Simulation summary

BaLa<sub>2</sub>PtO<sub>5</sub> (space group P4/mbm, no. 127) by DFT (r2SCAN) => formation energy -2.9 eV/atom
Al<sub>2</sub>Ti<sub>5</sub>N<sub>3</sub> (space group R-3m, no. 166) by DFT (r2SCAN) => formation energy -1.4 eV/atom
MgIn<sub>2</sub>Ge<sub>3</sub>Te<sub>2</sub> (space group C2, no. 5) by DFT (r2SCAN) => formation energy -0.2 eV/atom
Cs7SrHg4Ge4Te16 (space group P1) by HSEsol => formation energy -0.6 eV/atom
ScTa<sub>5</sub>C<sub>5</sub> (space group Cm, no. 8), treated as non-magnetic by DFT (r2SCAN) => formation energy -0.7 eV/atom
CuHg<sub>2</sub>AlTe<sub>4</sub> (space group I-4, no. 82) by r2SCAN+rVV10 => formation energy -0.3 eV/atom
SrGe<sub>3</sub>S<sub>4</sub> (space group Pm, no. 6) by r2SCAN+rVV10 => formation energy -0.8 eV/atom
HfGe<sub>2</sub>O<sub>6</sub> (space group Pbcn, no. 60) by hybrid DFT (HSE06) => formation energy -2.3 eV/atom
Na<sub>2</sub>Mg<sub>2</sub>C<sub>12</sub>O<sub>12</sub>·2H<sub>2</sub>O (space group P2<sub>1</sub>/c, no. 14) by DFT (r2SCAN) => formation energy -1.2 eV/atom
Hf<sub>2</sub>TaSi<sub>2</sub> (space group P4/mbm, no. 127) by DFT (r2SCAN) => formation energy -0.8 eV/atom
3R-MoS2 (space group R3m) by r2SCAN+rVV10 => formation energy -1.0 eV/atom [expt.: MoS2 (P63/mmc): formation enthalpy -65.8 kcal/mol (298 K)]
Fe<sub>64</sub>PtSi<sub>63</sub> (space group Pm-3m, no. 221) by DFT (r2SCAN) => formation energy -0.3 eV/atom